Ga2O3 with an amorphous structure, O atom (neighbours Ga at 1.84 Å (which has 4 O), Ga at 1.94 Å (6 O), Ga at 2.02 Å (6 O), Ga at 2.22 Å (5 O)), defect-free, quenched sample 8, 1 eV broadening, energy scale calibrated to ZnO's measured peak | LAK with a full core hole on r2SCAN geometries (remark: such values missed their lab check; a learned potential made the glass) | onset of the O K-edge absorption (where the cross-section reaches 0.25 Mb): 533.08 eV | centroid of the O K-edge absorption (over 528 to 548 eV): 539.21 eV | peak energy of the O K-edge absorption (1st of 2 peaks): 535.4 eV | peak energy of the O K-edge absorption (2nd of 2 peaks): 539.8 eV